ZnAlInSiN4 (I-4, tetragonal) was studied in LDA (remark: doubtful: it includes the strain energy of another functional's geometry), where its mixing energy relative to ZnAl2SiN4 and ZnIn2SiN4 in the I-42m structure equals -4.590 meV atom⁻¹.